Task: estimate the DFT (r2SCAN) result for a (110)-oriented film of PtAuGa2 (about 9 Å thick (on the ordered crystal's own axes), with Zn for the outermost Ga).
Answer: WF 4.26 eV

Q: What does hybrid DFT (HSE06) give for a (001) slab of MnGaGe [I4/mmm, #139] (11.5 Å film)?
A: The WF is 4.74 eV.

Q: What does r²SCAN+SOC give for a (110) slab of V2MoPd [P4/mmm, #123] (8.7 Å film)?
A: The WF is 4.57 eV.

Q: What does vdW-DF3-opt2 give for the (001) surface of Cr [Pm-3n] (8.4 Å film)?
A: The WF is 5.11 eV.
In experiments on Cr (Im-3m), the work function is 4.5 eV (approximate).

Task: estimate the DFT (r2SCAN) result for a (11-20) film of SrPtAs (about 11 Å thick (on the ordered crystal's own axes), with Na for the outermost Sr).
Answer: WF 4.31 eV

Q: What does DFT-LDA give for a (110) slab of In2SbSe [P4/mmm, #123] (8.9 Å film) (remark: doubtful)?
A: The WF is 4.58 eV.

Q: What does DFT (PBEsol) give for a (110) slab of ScCoCuIn [F-43m, #216] (6.6 Å film)?
A: The WF is 4.11 eV.

Q: What does DFT (r2SCAN) give for the (11-20) surface of SrCaNiZn [R3m] (4.2 Å film)?
A: The WF is 2.68 eV.

Q: What does hybrid DFT (HSE06) give for the (10-10) surface of IrAl6Si2 [P-62m] (5.8 Å film)?
A: The WF is 4.07 eV.

Q: What does DFT (PBEsol) give for a (001) slab of HfAs [Cmcm, #63] (17.5 Å film)?
A: The WF is 3.41 eV.

Task: estimate the DFT (PBEsol) result for a (100)-oriented film of ScHf2Zn9 (about 8 Å thick (on the ordered crystal's own axes)).
Answer: WF 4.15 eV

Task: estimate the DFT-LDA result for a (101) slab of Sc2Sb [P4/nmm, #129] (11.0 Å film).
Answer: WF 2.76 eV

Q: What does r²SCAN+D3(BJ)-ATM give for the (10-10) surface of ScAuIn [P63/mmc] (8.3 Å film)?
A: The WF is 3.19 eV.

Task: estimate the DFT (PBEsol) result for the (100) surface of Zr2Co2Sn [Cmmm] (5.8 Å film).
Answer: WF 4.02 eV

Task: estimate the DFT (r2SCAN) result for a (001) slab of rock-salt YSe [Fm-3m, #225] (11.4 Å film).
Answer: WF 2.81 eV

Q: What does DFT (PBEsol) give for a (110) film of Ti5In4 (about 7 Å thick)?
A: The WF is 4.33 eV.

Q: What does DFT-LDA give for a (11-20) slab of ordered SrZnGe0.5Sn0.5 [P-6m2, #187] (6.7 Å film)?
A: The WF is 3.96 eV.

Q: What does rev-vdW-DF2 give for a (10-11) slab of Pt3Ag2 [R-3m, #166] (9.6 Å film)?
A: The WF is 5.30 eV.

Q: What does DFT (PBEsol) give for the (10-10) surface of Mg3La3AuIn2 [P-62m] (13.3 Å film)?
A: The WF is 3.03 eV.

Task: estimate the DFT-LDA result for the (100) surface of AlB2N2P [I-4m2] (4.5 Å film).
Answer: WF 5.28 eV

Task: estimate the DFT (r2SCAN) result for a (110) slab of Ta2W2VC5 [I4/mmm, #139] (4.4 Å film).
Answer: WF 3.67 eV

Q: What does DFT (PBEsol) give for a (11-20) slab of GaAl5 [P-6m2, #187] (5.7 Å film)?
A: The WF is 4.04 eV.

Task: estimate the DFT (r2SCAN) result for a (110) slab of Nb2RhCo [P4/mmm, #123] (5.9 Å film).
Answer: WF 4.24 eV

Q: What does DFT (PBEsol) give for a (100) slab of ScAlGe [P4/nmm, #129] (7.7 Å film)?
A: The WF is 3.88 eV.